Computed values

| Formula | Case | Method | Remark | Result |
|---|---|---|---|---|
| SiCH₃ adsorbed on C-precovered (9.8 nm⁻²) Si-terminated NbSi₂(101̄2) | surface cell area 1.53 nm² | optB88-vdW//rev-vdW-DF2 | the same calculation in rev-vdW-DF2 missed its lab check on clean surfaces; the surface itself rearranges; the layer rearranges into a lower form than its reference; the search may have missed a lower arrangement of the layer; may include a further rebuilding of the surface; the layer is metastable | energy of formation from CH₄(g), SiH₄(g) and H₂(g) 0.79 eV; change in adsorbate binding energy from the clean surface (positive = weakened, negative = strengthened) 1.28 eV |
| substitutional Zn on an Si site near the amorphous SiO₂/amorphous InGaZnO₄ interface | 5.7 Å into the amorphous SiO2 from interface 2, at a site bonded to 4 O, Fermi level at the VBM of amorphous InGaZnO4, against hcp Zn and Si | HSE06 hybrid DFT | one site in one model; includes a wider rearrangement of the stack; a hybrid's energy for a metal is a doubtful reference; not checked against measurements | defect formation energy in charge state -2 12.92 eV |
| HCOO adsorbed on F-precovered Ir(211) with 12.8 F atoms per nm² | surface cell area 1.09 nm² | RPBE//rev-vdW-DF2 | the same calculation in rev-vdW-DF2 missed its lab check on clean surfaces | energy of formation from H₂O(g), CH₄(g) and H₂(g) 3.40 eV; change in adsorbate binding energy from the clean surface (positive = weakened, negative = strengthened) 2.21 eV |
| OOH adsorbed on Cl-precovered Ru(0001) with 5.9 Cl atoms per nm² | surface cell area 1.02 nm² | optB88-vdW//rev-vdW-DF2 | the same calculation in rev-vdW-DF2 missed its lab check on clean surfaces; an adsorbed state may be short-lived | formation energy relative to H₂O(g) and H₂(g) 2.99 eV |
| O_i defect in amorphous In-Ga-Zn oxide, cation ratio In:Ga:Zn = 2:3:1 | site hosting a peroxo group at defect charge 0, one O neighboring Ga at 2.09 Å and In at 2.26 and 2.42 Å, its partner In at 2.18 and 2.28 Å, Fermi level at the bottom of the conduction band, with respect to 1/2 O₂ | r2SCAN meta-GGA | a learned potential made the glass; not checked against measurements, and a related check on crystals missed; a single hole may be bound too weakly; one site in one model; includes a lasting rearrangement of the glass; a lower form of another sort isn't counted | formation energy in charge state -1 0.02 eV |
| CH₃O adsorbed on I-precovered Mo(321) with 6.3 I atoms per nm² | surface cell area 1.11 nm² | r2SCAN+rVV10//rev-vdW-DF2 | the same calculation in rev-vdW-DF2 missed its lab check on clean surfaces | energy of formation from CH₄(g), H₂O(g) and H₂(g) -0.25 eV; change in adsorbate binding energy from the clean surface (positive = weakened, negative = strengthened) 0.64 eV |
| Rh(CO) adsorbed on the mixed aluminum/rhodium-terminated (110) face of RhAl already covered with 5.9 Al(CH₃) species per square nanometer | surface cell area 1.01 nm² | r2SCAN+rVV10//rev-vdW-DF2 | the same calculation in rev-vdW-DF2 missed its lab check on clean surfaces | ΔE_form (ref. Rh(s), CH₄(g), H₂O(g), H₂(g)) -0.10 eV; change in adsorbate binding energy from the clean surface (positive = weakened, negative = strengthened) -2.02 eV |
| Zr(CH3)F3 adsorbed on Al-terminated D023-ZrAl3(110) | - | optB88-vdW//rev-vdW-DF2 | the same calculation in rev-vdW-DF2 missed its lab check | ΔE_form (ref. Zr(s), CH₄(g), HF(g), H₂(g)) -6.60 eV |
| O vacancy near the interface of HfO2/SiO2 on Si(001) (model 2) | 1.0 Å into the amorphous SiO2 from interface 3, the second interface of SiO2 with HfO2, at a site bonded to 2 Si, Fermi level at the VBM of Si, against O2 molecules | r2SCAN meta-GGA | one site in one model; not checked against measurements | defect formation energy in charge state +1 6.69 eV; defect formation energy in charge state 0 5.82 eV |
| substitutional N on an O site near the amorphous Al₂O₃/amorphous InGaZnO₄ interface | 6.6 Å into the amorphous InGaZnO4 from interface 2, at a site bonded to 2 Ga + 1 In + 1 Zn, Fermi level at the VBM of amorphous InGaZnO4, against N2 molecules and O2 molecules | HSE06 hybrid DFT | one site in one model; includes a wider rearrangement of the stack; not checked against measurements | defect formation energy in charge state -1 5.84 eV |
| C2H5 adsorbed on Rh(111) precovered with 3.0 CH2CHCH2 per nm² | 1.01 nm² cell | rev-vdW-DF2 | this method missed its lab check on clean surfaces | formation energy relative to CH₄(g) and H₂(g) 1.05 eV; change in adsorbate binding energy from the clean surface (positive = weakened, negative = strengthened) 0.11 eV |
| oxygen interstitial close to the amorphous HfO₂/amorphous InGaZnO₄ interface | 3.2 Å into the amorphous HfO2 from interface 2, bonded to 1 Hf + 1 O at charge +2, bonded to 1 Ga + 2 In + 1 Zn at charge -2, Fermi level at the VBM of amorphous InGaZnO4, against O2 molecules | HISS | one site in one model; the defect moves or rebonds away from this site; not checked against measurements | defect formation energy in charge state 0 0.71 eV |
| interstitial O near the interface of SiO2 on Si0.75Ge0.25(110) strained to Si | 1.8 Å into the Si0.75Ge0.25 from interface 1, bonded to 2 Si at charge 0, bonded to 2 Si at charge -2, Fermi level at the VBM of Si0.75Ge0.25, against O2 molecules | r2SCAN meta-GGA | one site in one model; not checked against measurements | defect formation energy in charge state 0 -3.19 eV; defect formation energy in charge state -1 -0.99 eV; defect formation energy in charge state -2 0.05 eV |
| HfHCpCl adsorbed on Hf/N-terminated HfN(100) | - | optB88-vdW//rev-vdW-DF2 | the same calculation in rev-vdW-DF2 missed its lab check | ΔE_form (ref. Hf(s), CH₄(g), HCl(g), H₂(g)) 0.71 eV |
| HCO adspecies on the Al termination of NiAl(100) | - | rev-vdW-DF2 | this method missed its lab check | energy of formation from CH₄(g), H₂O(g) and H₂(g) -0.15 eV |
| interstitial hydrogen near the interface of SiO₂ on (001) Si under a biaxial tension of 1.5% | 1.2 Å into the amorphous SiO2 from interface 1, bonded to 1 Si at charge +1, bonded to 1 H at charge -1, Fermi level at the VBM of Si, against H2 molecules | HSE06 hybrid DFT | one site in one model; its rebonding leaves an atom further out short of a bond; the H stays a proton, with its electrons on the stack's own atoms; not checked against measurements | defect formation energy in charge state 0 1.17 eV |
| AlHCp adsorbed on Al-terminated Ni2Al3(10-11) | - | optB88-vdW//rev-vdW-DF2 | the same calculation in rev-vdW-DF2 missed its lab check | formation energy w.r.t. Al(s) + CH₄(g) + H₂(g) 4.44 eV |
| SiH₂I adsorbed on Br-precovered (7.4 nm⁻²) Si-terminated Mo₃Si(110) | surface cell area 1.35 nm² | RPBE//rev-vdW-DF2 | the same calculation in rev-vdW-DF2 missed its lab check on clean surfaces; the layer rearranges into a higher form than its reference, and a lower one may exist | energy of formation from SiH₄(g), HI(g) and H₂(g) 0.77 eV |
| TaH3(NH3)Cp2 adsorbed on N-terminated ε-TaN(10-11) | - | optB88-vdW//rev-vdW-DF2 | the same calculation in rev-vdW-DF2 missed its lab check; an adsorbate's ring lies on the surface, and has nearly left its metal; some starts fell apart, so it may be short-lived | ΔE_form (ref. Ta(s), CH₄(g), NH₃(g), H₂(g)) 7.10 eV |
| O-vacancy defect near the interface of an amorphous ZrO₂ film on amorphous Al₂O₃ | a-Al₂O₃ side, 4.1 Å from interface 1, site with 3 Al nearest neighbors, Fermi level at the valence band maximum of a-ZrO₂, O₂ molecule reference | r2SCAN meta-GGA | one site in one model; a nearby site is lower; a lower state of another sort isn't counted; a lower structure may be missing; not checked against measurements | defect formation energy in charge state +2 0.09 eV |
| SiH₃SiH₂SiH₂ on nickel-terminated δ-Ni₂Si(100) (axes b < a < c) with a pre-existing chlorine coverage of 5.7 atoms per nm² | surface cell area 1.05 nm² | r2SCAN+rVV10//rev-vdW-DF2 | the same calculation in rev-vdW-DF2 missed its lab check on clean surfaces; an adsorbate has partly split | formation energy relative to SiH₄(g) and H₂(g) -1.89 eV; change in adsorbate binding energy from the clean surface (positive = weakened, negative = strengthened) 2.26 eV |
| interface-adjacent H interstitial at the coherent Al₀.₅Ga₀.₅N/GaN(0001) heterointerface | 2.7 Å into the GaN from interface 1, the Ga face, (0001), of GaN against Al0.5Ga0.5N, bonded to 1 N at charge +1, bonded to 3 Ga at charge -1, Fermi level at the VBM of GaN, against H2 molecules | HSE06 hybrid DFT | one site in one model; not checked against measurements | defect formation energy in charge state +1 -0.70 eV; defect formation energy in charge state 0 3.02 eV |
| substitutional N on an O site near the amorphous HfO₂/amorphous InGaZn₄O₇ interface | 2.8 Å into the amorphous HfO2 from interface 2, at a site bonded to 3 Hf + 1 Zn, Fermi level at the VBM of amorphous InGaZn4O7, against N2 molecules and O2 molecules | HSE06 hybrid DFT | one site in one model; includes a wider rearrangement of the stack; not converged with the cell's size; not checked against measurements | defect formation energy in charge state +5 -4.92 eV; defect formation energy in charge state +4 -3.01 eV; defect formation energy in charge state +1 2.64 eV |